* (101) face of alpha-cristobalite SiO2 carrying 4.9 hydroxyls per square nanometre as single silanols, N atom (in C10H24N3O3W; bonded to 2 C and W) of the adsorbed product of the step O-W(NtBu)2(NMe2)* + O3 → O-W(NtBu)2(NMeCH2-OOOH)* (earlier: W(NtBu)2(NMe2)2 binds at O-H and loses NMe2 as HNMe2), adsorbate coverage of 0.61 per nm²: PBEsol ΔSCF on r2SCAN+rVV10 geometries (remark: its lab check passed, but had no case like this; the product may have lower forms) core-level N 1s binding energy (from the vacuum level of the adsorbate-free surface, calibrated to one measured line) 404.32 eV
* (10-14) MgCl2, ligand transfer Cl* + Hdmae → dmae* + HCl (dmae = 2-dimethylaminoethoxide), which hands dmae to a top Mg atom (originally bonded to 5 Cl), 1.56 nm^2 surface supercell: r2SCAN+rVV10 (remark: the product has a lower form) length of the new O-Mg bond in the product 1.95 Å
* the reaction SiH3CH3* → SiH2CH3* + H* on Si-terminated TaSi2(10-12) precovered with 6.5 I per nm², 1.53 nm² cell: harmonic transition-state theory on RPBE//rev-vdW-DF2 (remark: the surface itself rearranges; an adsorbed state may be short-lived; the barrier may be far too high, as the path may not begin at the reactant's lowest pose; the layer rearranges into a higher form than its reference, and a lower one may exist; the search may have missed a lower arrangement of the layer; the barrier may be far too high, as the top wasn't joined to the reactant; getting through the layer probably has a higher barrier; no saddle, as the path falls straight to the products; the reactant is unbound in this method, so this means little) log10 of the forward rate constant in s⁻¹ (200 °C) -11.6, log10 of the forward rate constant in s⁻¹ (300 °C) -7.9, log10 of the forward rate constant in s⁻¹ (400 °C) -5.3
* reaction Mo((CH3)3CN)2(N(CH3)2)2* → Mo((CH3)3CN)2(CH3NCH2)(N(CH3)2)* + H* on Si-terminated Mo5Si3(110): optB88-vdW//rev-vdW-DF2 (remark: this method puts whole depositions too far uphill) reaction energy (each species adsorbed separately) 0.10 eV
* Ru in P63/mmc, solute Co on the (0001) surface, unreconstructed, with the B step (close-packed, with a triangular microfacet), on the vicinal (01-19) surface with terraces 10.5 Å wide on average, between A and B steps in turn, one Co per 8.1 Å of step, with Co as an adatom on the terrace, in an hcp hollow: GGA-PBEsol height above the unrelaxed terrace 1.63 Å, shortest Co-Ru distance 2.31 Å
* bare W(110) surface, N atom (bonded to 2 C and Hf) of intact adsorbed Hf(NEtMe)4, adsorbate coverage of 0.67 per nm²: PBEsol ΔSCF on r2SCAN+rVV10 geometries (remark: its lab check passed, but had no case like this; the hole is probably overscreened in this small cell; a charge-transfer final state, so the main line may lie higher) core-level N 1s binding energy (from the Fermi level, calibrated to one measured line) 398.26 eV
* reaction Ni(Cp)* → Ni* + (Cp)* on Ni/Si-terminated NiSi(111) precovered with 10.4 O per nm², cell cross-section 1.16 nm^2: r2SCAN+rVV10//rev-vdW-DF2 (remark: the same calculation in rev-vdW-DF2 missed its lab check on clean surfaces' barriers; the surface itself rearranges; the layer rearranges into a lower form than its reference; an adsorbed state may be short-lived; the layer has a lower arrangement that the search missed; the saddle has no imaginary mode on a rigid slab; counts from the reactant's rearranged layer; the top may be too high, as its layer is in a higher form than the reactant's; the search may have missed a lower arrangement of the layer; may include a further rebuilding of the surface) activation barrier from the adsorbed reactant 0.56 eV
* near-interface C dangling bond with three Si back-bonds at Al2O3/4H-SiC(0001), 0.9 Å into the 4H-SiC from interface 2, the C face, (000-1), of 4H-SiC against Al2O3, total charge +1, reaction: among the atoms of C-H + H on an anion, a step that breaks C-H, C-Al, O-Al and O-H and forms C-H, C-H, O-Al, Al-O, O-Al, Al-H and Al-O: r²SCAN (remark: one path at one site in one model; not checked against measurements) reaction energy (final less initial state) 0.89 eV
* an O vacancy with added NH near the interface of amorphous HfO2 on amorphous SiO2, 5.5 Å into the amorphous SiO2 from interface 1: HSE (remark: one site in one model; not checked against measurements) binding energy (positive if bound) relative to a free NH radical (charge +2 before and after) 2.85 eV, binding energy (positive if bound) relative to a free NH radical (charge +1 before and after) 4.64 eV, binding energy (positive if bound) relative to a free NH radical (charge 0 before and after) 4.66 eV, binding energy (positive if bound) relative to a free NH radical (Fermi level at the VBM of amorphous HfO2) 2.85 eV, binding energy (positive if bound) relative to a free NH radical (Fermi level at mid-gap of amorphous HfO2) 4.66 eV, binding energy (positive if bound) relative to a free NH radical (Fermi level at the CBM of amorphous HfO2) 4.66 eV
* antipolar orthorhombic Pbca HfO2 with a gadolinium cation fraction of 12.5% and a compensating oxygen-vacancy concentration of 3.12% of O sites, lattice-matched to the polar phase's (111) plane under 0% biaxial strain, own minimum-energy orientation, cation disorder from a single Hf28Gd4O62 SQS: HSE06 on r2SCAN+rVV10 geometries (remark: not checked against measurements; 4f levels left out) calculated band gap (counting any defect levels) 5.4 eV
* Ru diffusion along the coincidence interface of Cu(111) with two sheets of graphene, 12:13 interface supercell, layers twisted by 16.1°, graphene lattice strained -1.5% and -1.5%: RPBE+D4 (remark: the same calculation in r2SCAN missed its lab check; an idealized interface; its electronic state is unsure; its dispersion energy is unsure) energy of the Ru interstitial or interstitialcy above the most stable state of Ru there 1.41 eV
* non-crystalline In–Ga–Zn oxide with [In]:[Ga]:[Zn] = 2:2:1, O atom (of a hydroxyl; neighbours In at 2.32 Å (which has 6 O), In at 2.34 Å (5 O), In at 2.35 Å (6 O); H at 0.989 Å; 0.99 Å from the defect) at interstitial H (charge +1; as a hydroxyl; nearest metals In at 2.7 Å, Zn at 2.9 Å, In at 3.0 Å, Zn at 3.0 Å and In at 3.0 Å): r2SCAN ΔSCF (remark: a learned potential made the glass; includes a lasting rearrangement of the glass; without the cell's charged background, about 0.2 eV higher per unit of positive charge) core-level O 1s binding-energy shift (relative to its element's mean in the defect-free film) 0.33 eV
* amorphous oxide of In and Ga in the atomic ratio 2:1, O atom (bonded to 4 In; 3.16 Å from the defect) at interstitial H (charge -1; as H on metal; nearest metals In at 2.0 Å, In at 2.0 Å, Ga at 3.0 Å, Ga at 3.2 Å and In at 3.5 Å): r²SCAN (remark: such values missed their lab check; a learned potential made the glass; usually not the lowest form at this charge; includes a lasting rearrangement of the glass) quadrupole coupling C_Q of ¹⁷O 1.98 MHz, field-gradient asymmetry η 0.79
* amorphous oxide of Ga and Zn in the atomic ratio 5:1, O atom (neighbours Ga at 1.78 Å (which has 4 O), Ga at 1.83 Å (6 O); 3.28 Å from the defect) at an O vacancy holding one H (charge +1; as H on metal; the missing O was bonded to 3 Ga; nearest metals Ga at 1.6 Å, Ga at 1.9 Å, Ga at 3.0 Å, Ga at 3.2 Å and Ga at 3.6 Å): HSE06 ΔSCF on r2SCAN geometries (remark: not checked against measurements; a learned potential made the glass; includes a lasting rearrangement of the glass; without the cell's charged background, about 0.2 eV higher per unit of positive charge) core-level O 1s binding-energy shift (relative to its element's mean in the defect-free film) -1.29 eV
* transition state in the aqueous cleavage of the Si-N bond of Si(SiH3)3-NHSiH3 (a cluster model of silicon-rich nitride) by water (helped by H3PO4), 3 further explicit waters, etchant at 1 mol/L, direct path with no adduct; at this point: Si-O forms, Si-N breaks and H transfer: ωB97M-V/SMD//B3LYP-D4 Si-N Wiberg bond order (bond to the leaving group) 0.22, intrinsic atomic orbital charge on the central Si 0.40 e, intrinsic atomic orbital charge on the leaving N -0.98 e, Si-O Wiberg bond order (forming bond) 0.48
* polar Pca2₁ phase of Hf0.25Zr0.75O2 with 6.25 cat.% Si, stress-free, one Zr23Hf7Si2O64 SQS, homogeneous ferroelectric reversal along the tetragonal-mediated path: LDA (remark: the same calculation in r2SCAN+rVV10 missed its lab check; a more distorted form of the stress-free polar phase is lower; real films switch at far lower fields) intrinsic coercive field from the path's steepest slope (forward) 13.2 MV/cm, intrinsic coercive field from the path's steepest slope (backward) 11.1 MV/cm
* aminated m-HfO2(001) surface with bridging NH2 and bridging OH coverages of 3.8 and 3.8 nm⁻², respectively, O atom (in C5HF6O2; bonded to C, and to Hf of the surface) of reacted hexafluoroacetylacetone (enol) (split into C5HF6O2 (on Hf) and H (on O)), adsorbate coverage of 0.95 per nm²: HSE06 ΔSCF on r2SCAN+rVV10 geometries (remark: not checked against measurements; the surface is metastable, as it has a lower form; other products may be lower) core-level O 1s binding-energy shift (relative to O bonded to C in gaseous Hhfac) -2.59 eV
* ligand redistribution BCl(CH2CH3)2(g) + Zn(C2H5)2(g) → B(CH2CH3)3(g) + Zn(C2H5)Cl(g): ωB97X-D3(BJ) reaction entropy at 298 K and 1 bar -20.6 J/(mol K), zero-point contribution to the reaction enthalpy 2.6 kJ/mol
* the reaction SiHCl3* → SiHCl2* + Cl* on Si-terminated CoSi2(111) precovered with 6.3 CH2CHCH2 per nm², 1.12 nm² cell: optB88-vdW//rev-vdW-DF2 (remark: the same calculation in rev-vdW-DF2 missed its lab check on clean surfaces' barriers; the surface itself rearranges; the search may have missed a lower arrangement of the layer; the barrier may be too low, as DFT didn't follow the whole path) activation barrier from the adsorbed reactant 3.48 eV, energy of the transition state relative to the gas-phase reactant 2.89 eV
* SiH3Cl* ⟶ SiH2Cl* + H* on a 5.1 nm⁻² F-precovered, Si-terminated PtSi(011) surface (b < a < c), cell cross-section 1.58 nm^2: optB88-vdW//rev-vdW-DF2 (remark: the same calculation in rev-vdW-DF2 missed its lab check on clean surfaces' barriers; any barrier to entering the layer is left out; the top lies below the separated reactants or products) energy of the transition state relative to the gas-phase reactant 0.10 eV
* hexagonal lanthanum oxide in P-3m1, point defect Cu_La, charge +2, spin 1, about C1 symmetry, nucleus: La with 7 O at 2.33 to 2.78 Å, 2.78 Å from the atom with the most spin, mean of 2 alike: r2SCAN on HSE06 geometries (remark: a lower, rearranged state exists; the isotropic part lacks core polarization) isotropic ¹³⁹La hyperfine coupling a -7.36 MHz, axial ¹³⁹La hyperfine coupling b (A∥ = a + 2b) -0.64 MHz
* a-InGaZnO4 with interstitial F, site-averaged: HISS (remark: a learned potential made the glass; not checked against measurements; a lower hop is often missed; one hop doesn't show how mobile it is) lowest single-hop barrier (charge -1, F moves to another place) 1.16 eV
* substitutional magnesium (Mg_Ga) with additional hydrogen near the a-SiO2/a-InGaZnO4 heterointerface, d_int = 2.7 Å (in a-InGaZnO4, from interface #1): TASK (remark: one site in one model; one charge is only metastable; the glass itself may hold the carrier; the same calculation in HSE06 missed its lab check) transition level above valence band of amorphous InGaZnO4 (+1/0) -0.48 eV
* fivefold site of GaF3(01-12), ligand transfer F* + SiCl4 → Cl* + SiFCl3, which hands Cl to a top Ga atom (originally bonded to 5 F; already with 1 Cl in place of as many F), 2.01 nm^2 surface supercell: r2SCAN+rVV10 (remark: not checked against measurements; other bonds change too) reaction energy (from the separated reactants to the adsorbed products, before desorption) -1.27 eV